Simulation summary

Task: estimate the HSE06 result for the (101̄0) facet of Mg₅Y (space group R32, No. 155) (9.6 Å thick film).
Answer: theoretical energy band gap 0.00 eV

Q: What does mBEEF give for Hf₄ScNb₁₁C₁₆ (space group Immm, No. 71)?
A: The density of electronic states g(E) within roughly 0.4 eV on either side of the Fermi level is 0.304 states/eV per atom.

Task: estimate the WC result for the (110) surface of VNi2Al3 (space group P4/mmm) (5.9 Å film) (remark: doubtful).
Answer: WF 4.39 eV

Q: What does MACE-MPA-0 (machine-learned potential) give for a neutral P vacancy (site 3 of 4) in In4Ga3BP8 (space group P2) (32-atom cell, from the pure elements)?
A: The E_form is 1.40 eV.

Task: estimate the HSE06 result for Zr substituting for Sc (site 1 of 4) in Y3Sc4N7 (space group I4mm) (25% Zr).
Answer: theoretical HOMO-LUMO gap 0.000 eV

Task: estimate the HISS result for Al incorporated on the Nb sublattice (Al_Nb) (site 3 of 3) in 4Ha-niobium(IV) selenide (1 out of 12).
Answer: density of electronic states g(E) within roughly 0.4 eV on either side of the Fermi level 0.558 states/eV per atom

Task: estimate the PBEsol result for the (100) facet of InAlSe₂ (space group I4/mcm, No. 140) (4.1 Å thick film) (remark: doubtful).
Answer: density of electronic states g(E) within roughly 0.2 eV on either side of the Fermi level 0.170 states/eV per atom

Q: What does r²SCAN-L give for Sb incorporated on the Te sublattice (Sb_Te) (site 1 of 2) in tin ditelluride (space group P6₃mc, No. 186) (1 out of 16)?
A: The density of electronic states g(E) within roughly 0.4 eV on either side of the Fermi level is 0.480 states/eV per atom.

Q: What does HSE06 give for a neutral F vacancy (V_F) (site 3 of 3) in KFeAgF₆ (space group C2, No. 5) (27-atom supercell)?
A: The mean outward relaxation of the nearest neighbours around the defect is 0.187 Å and the greatest distance moved by any host atom is 0.759 Å.

Task: estimate the vdW-DF-cx result for La₂PdCu (space group Amm2, No. 38) (remark: doubtful: it includes the strain energy of another functional's geometry).
Answer: enthalpy of formation -0.41 eV/atom

Task: estimate the HSEsol result for the (010) surface of Zr4BTe4 (space group C2/m) (3.7 Å film) (remark: doubtful: it includes the strain energy of another functional's geometry).
Answer: surface energy per unit area 1.05 J m-2

Q: What does PBEsol give for a neutral Cu vacancy (V_Cu) in PtNiCu₂ (space group I4/mmm, No. 139) (32 atoms per supercell, pure elements as reference)?
A: The E_form is 1.64 eV.

Q: What does PBEsol+DMFT give for the (001) surface of V2Ni3 (space group Cmcm) (8.2 Å film)?
A: The highest long-lived on-site d-electron moment in the paramagnetic (PM) phase is 1.218 μB, the largest unscreened (instantaneous) d-shell local moment is 2.314 μB and the m*/m_band is 1.809.

Q: What does r²SCAN give for a neutral Si interstitial in Sn4Ge9Si3 (space group P1) (32-atom cell) (remark: doubtful: a label or description may not fit the structure that was computed)?
A: The greatest distance moved by any host atom is 2.524 Å.

Q: What does MS1 give for half-Heusler CePtBi?
A: The magnetic moment per atom is 0.33 μB/atom.

Q: What does PET-OMat-S (machine-learned potential) give for a neutral Cu vacancy (V_Cu) (site 1 of 2) in CaMg₆Cu₆ (space group C2/m, No. 12) (26 atoms per supercell, pure elements as reference)?
A: The E_form is 0.90 eV.

Q: What does r²SCAN+D3(BJ) give for a two-dimensional (2D) nanosheet of AlIn₂Se₃ (space group P1, No. 1) (layer count 1)?
A: The energy of cleavage is 0.25 J m-2.

Task: estimate the AM05 result for Pd₉SnPb₂ (space group P3̄m1, No. 164).
Answer: density of electronic states g(E) within roughly 0.4 eV on either side of the Fermi level 0.463 states/eV per atom and mixing energy relative to Pd₃Sn and Pd₃Pb in the Pm3̄m structure 1.850 meV per atom

Q: What does PBEsol+SOC give for the (110) facet of PtNi₄ (space group I4/m, No. 87) (4.0 Å thick film) (remark: doubtful: it includes the strain energy of another functional's geometry)?
A: The surface energy per unit area is 2.64 J m-2.

Q: What does r²SCAN give for Sc₂HfIn₃ (space group P4/mmm, No. 123)?
A: The density of electronic states g(E) within roughly 0.4 eV on either side of the Fermi level is 0.763 states/eV per atom.

Q: What does r²SCAN give for the (010) facet of LuNi (space group Pnma, No. 62) (4.0 Å thick film)?
A: The WF is 3.39 eV.

Q: What does PET-MAD-S 1.6 (machine-learned potential) give for Zr incorporated on the Hf sublattice (Zr_Hf) in HfTi₅C₃ (space group C2/m, No. 12) (1 out of 4)?
A: The energy of substitution is 0.18 eV.

Q: What does HSE06 give for strontium fluorotitanate (space group Fm3̄m, No. 225)?
A: The cell volume per atom is 19.7 Å^3/atom.

Q: What does r²SCAN give for a neutral In vacancy (V_In) in Zr₇In (space group Fm3̄m, No. 225) (32-atom supercell)?
A: The mean outward relaxation of the nearest neighbours around the defect is 0.035 Å and the greatest distance moved by any host atom is 0.035 Å.

Task: estimate the LDA result for N incorporated on the O sublattice (N_O) (next to 1 P) in Y₂VPO₈ (space group I4̄m2, No. 119) (1 out of 24).
Answer: net spin magnetic moment per cell 1 μB and highest spin moment of any atom 0.837 μB

Q: What does vdW-DF2 give for the (010) surface of Na4GaI5 (space group C2/m) (9.1 Å film)?
A: The valence band maximum below the vacuum level is 5.37 eV.

Q: What does PBEsol give for K₂H₆CoP₂O₈ (space group C2/m, No. 12)?
A: The highest spin moment of any atom is 2.566 μB.

Q: What does r²SCAN give for the (110) facet of Li₂CaGe (space group Fm3̄m, No. 225) (11.6 Å thick film)?
A: The WF is 2.89 eV.

Task: estimate the SevenNet-l3i5 (machine-learned potential) result for the (10-10) surface of FeCo3 (space group P-3m1) (6.4 Å film).
Answer: surface energy per unit area 2.23 J m-2

Q: What does SevenNet-l3i5 (machine-learned potential) give for the (100) surface of InGa4Sb5 (space group Imm2) (4.4 Å film)?
A: The surface energy per unit area is 0.34 J m-2.

Q: What does HSE06 give for the (010) facet of PdCu₄ (space group C2/m, No. 12) (7.3 Å thick film)?
A: The density of electronic states g(E) within roughly 0.2 eV on either side of the Fermi level is 0.211 states/eV per atom.

Task: estimate the HSE06 result for Zr₄Pd₄SnGeSi₂ (space group Pm, No. 6).
Answer: mh* (harmonic average over directions) 0.478 m_e